Simulation summary

transition-state theory on rev-vdW-DF2//r2SCAN+rVV10 (no better than guessing on published processes) run on amorphous Si₃N₄ bearing 4.3 NH₂ and 4.3 NH nm⁻² compared with amorphous SiO₂ bearing 4.1 OH nm⁻², initial uptake of tricarbonyl(trimethylenemethane)ruthenium after the inhibitor (dimethylamino)trimethylsilane (100 Pa; a full layer wherever it stays), precursor at 10 Pa (remark: this method missed its lab check on sticking probabilities; first steps on ideal surfaces, not a film's selectivity; one patch of a glass that a learned potential made; the limits are for a further step that takes 1 s or no time; the reference surface relaxed to a lower form; the slab has a lower form; this approach missed its lab check on selectivity; uptake on SiO2 is rough) finished: lower-bound log₁₀ uptake-rate ratio, Si₃N₄/SiO₂, at 150 °C = 21.5, lower-bound log₁₀ uptake-rate ratio, Si₃N₄/SiO₂, at 250 °C = 16.3, upper end of the estimated range of log10 of the Si₃N₄-to-SiO₂ uptake rate ratio at 150 °C = 31.9, upper end of the estimated range of log10 of the Si₃N₄-to-SiO₂ uptake rate ratio at 250 °C = 27.3